Within HSE06, Zn8Cu (I4/mmm) is found to have a density of states within about 0.4 eV of the Fermi level of 0.279 states/eV per atom.

Within WC, the (11-20) BiTi4N2S surface (P-6m2) (8.0 Å film) (remark: doubtful: it includes the strain energy of another functional's geometry) is found to have a surface energy of 1.69 J/m2.

The (11-20) surface of La4InGa3 (R-3m) (10.6 Å film) was studied in HSE12s (remark: doubtful: the cells may differ in a second way, such as a distortion that only some of them made, so their differences needn't come from the stated change), where its work function equals 2.88 eV.

Within HSE06, the (11-20) Zn2TlCsSb2 surface (P-3m1) (4.5 Å film) is found to have an ionization energy of 4.03 eV.

Within PBEsol, wolframite-type MoMgO4 is found to have a mean electron effective mass of 1.80 m_e.

CsRbSe (P4/nmm) was studied in r²SCAN, where its volume equals 46.8 Å³/atom.

SnIn (I41/amd) was studied in WC (remark: doubtful), where its density of states within about 0.2 eV of the Fermi level equals 0.481 states/eV per atom.

Within r²SCAN, Mg4Te3S (Amm2) is found to have a hole mass (harmonic mean over directions) of 0.556 m_e.

Sb replacing S (next to 3 Nb) in a sheet of Nb2NiS4Se2 (1 in 12) was studied in HSE06, where its substitution energy equals 1.93 eV.

Within TM, neutral antisite Pt on the Mg sublattice in SnPt5Mg (P4/mmm) (28-atom cell, from the pure elements) (remark: doubtful: it includes the strain energy of another functional's geometry) is found to have a formation energy of 2.19 eV.

MnGe2 (I4/mcm) was studied in r²SCAN, where its density of states within about 0.4 eV of the Fermi level equals 0.429 states/eV per atom, its spin polarisation near the Fermi level equals -22.88 % and its largest spin moment on one atom equals 2.270 μB.

Within HSE06, Ir replacing Lu in fergusonite TaLuO4 (C2/c) (1 in 4) is found to have a substitution energy of 10.11 eV.